First-principles data

Task: estimate the r2SCAN+rVV10 result for the reaction Ru(EtCp)2 → C14H17Ru* + H* (by C-H scission; Ru(EtCp)2 = bis(ethylcyclopentadienyl)ruthenium) at a full inhibitor layer of pyridine (bound by pyridine → C5H4N* + ½ H2; 4.7 per nm²), less one molecule per cell, on bare (111) face of copper (1.48 nm² cell) (remark: an unconfirmed saddle).
Answer: net Bader charge of the reacting Cu atom at the TS 0.21 e, net Bader charge of the reacting C atom at the TS -0.27 e and net Bader charge of the reacting H atom at the TS -0.08 e